Simulation summary

(110)-oriented tetragonal Zr₂Pt₂GaSb surface (I4̄2d), 4.4 Å slab by r²SCAN -> WF 3.91 eV
Y3Au2Ag3 (P-62m), (10-10) surface, 19.1 Å film by WC -> near-Fermi-level density of states (DOS, window half-width ≈ 0.2 eV) 0.703 states/eV per atom
(010)-oriented monoclinic LaNbO₄ surface (P2/c), 5.7 Å slab by r²SCAN -> E_vac − E_CBM 2.38 eV
Gd3CuO6 (P-1), (110) surface, 8.8 Å film by HISS -> ionization potential (IP) 7.07 eV
(101̄0)-oriented rhombohedral SrAu₂Cu surface (R3̄m), 6.4 Å slab by r²SCAN+SOC (remark: doubtful) -> near-Fermi-level density of states (DOS, window half-width ≈ 0.2 eV) 0.379 states/eV per atom
(100)-oriented orthorhombic Ga₃Al₂P₄Sb surface (Imm2), 7.9 Å slab by r²SCAN+SOC (remark: doubtful: it includes the strain energy of another functional's geometry) -> γ_surf 0.80 J m-2
bromide of Millon's base (Hg₂NBr), tellurium-on-bromine substitution (TeBr) (6-fold site), 1 of 8 replaced by PBEsol (remark: doubtful: the moment doesn't fit the electron count, so bands are partly filled on this k-mesh) -> net magnetic moment of the simulation cell (spin only) 0.625 μB, maximum atom-resolved spin moment 0.357 μB
trigonal Ta₅Nb₃C₂N₂ (P3m1), vanadium-on-niobium substitution (site 1 of 3), 1 of 12 replaced by HSE06 -> near-Fermi-level density of states (DOS, window half-width ≈ 0.4 eV) 0.330 states/eV per atom
Rh3In (Pmmn), (100) surface, 9.0 Å film by HSE06 (remark: doubtful: it includes the strain energy of another functional's geometry) -> γ_surf 1.54 J m-2
monoclinic Ga₄Al₃P₃As₄ (Cm), beryllium-on-aluminum substitution (BeAl) (next to 2 As and 2 P), 1 of 6 replaced by r²SCAN -> a 28.05 Å, cell length b 3.910 Å, lattice constant c 5.545 Å, avg. dopant–NN distance (4 neighbors) 2.253 Å, volume change per atom -1.984 %
tetragonal Cu₃Al₃SiSe₈ (P4̄) by r²SCAN -> E_form -0.71 eV/atom
orthorhombic Ba₂Sr₂PBr₅ (Immm) by LDA -> calculated Eg 1.72 eV
hexagonal Zr₃N₂S (P6₃/mmc) by r²SCAN -> a 3.291 Å, lattice constant c 17.68 Å
tetragonal AgHg₂AlTe₄ (I4̄2m) by r²SCAN -> E_form -0.32 eV/atom
trigonal Bi₃TeS₂ (P3̄m1), carbon-on-sulfur substitution (CS) (6-fold site), 1 of 12 replaced by r²SCAN+D3(BJ) -> calculated E_gap (HOMO-LUMO) 0.000 eV
(100)-oriented orthorhombic Co₂NiAgAl₄ surface (Cmmm), 15.1 Å slab by BEEF-vdW -> near-Fermi-level density of states (DOS, window half-width ≈ 0.2 eV) 0.511 states/eV per atom
tetragonal SrMnSi (P4/nmm) by PBEsol -> lowest Γ-point phonon frequency excluding acoustic modes (imaginary reported as negative) 88.61 cm-1
trigonal La₃Rh₉B₂Ge (P3̄m1) by optB88-vdW -> near-Fermi-level density of states (DOS, window half-width ≈ 0.4 eV) 0.580 states/eV per atom
(100)-oriented monoclinic V₈Mo₃ surface (C2/m), 10.7 Å slab by PBEsol -> WF 3.79 eV
tetragonal V₂MoSi (P4₂/mmc), neutral silicon vacancy defect (Va(Si)), 32-atom host supercell by r²SCAN -> average outward movement of the atoms coordinating the defect site 0.009 Å, maximum host-atom displacement Δr_max 0.066 Å
monoclinic Ga₆PAs₄Sb (Cm), neutral arsenic vacancy defect (VAs) (site 4 of 4), 36-atom simulation cell, with respect to the elemental phases by PET-OMat-S (machine-learned potential) -> energy of formation 2.68 eV
triclinic PbSnS₂ (P1̄), neutral sulfur on the tin site (SSn), 32-atom simulation cell, with respect to the elemental phases by LDA (remark: doubtful: it includes the strain energy of another functional's geometry) -> energy of formation 1.40 eV
tetragonal Y₄PtIn₃ (P4/mmm) by PET-OMAD-S (machine-learned potential) -> elastic stiffness constant C44 44.73 GPa, Voigt-Reuss-Hill Poisson ratio ν_VRH 0.327, longitudinal wave velocity of the polycrystalline aggregate 3.639 km s⁻¹, polycrystalline shear wave velocity 1.845 km s⁻¹, Debye temperature ΘD from the average sound velocity 212.7 K
γ-InSe (R3m) by HSE06+D3 -> calculated widest DOS gap near the Fermi level EF 1.213 eV, calculated E_gap (HOMO-LUMO) 1.213 eV [measured: band gap 1.25 eV (γ, single crystal, 298 K, PL peak energy, exfoliated multilayer flake about 20 nm thick, photoluminescence)]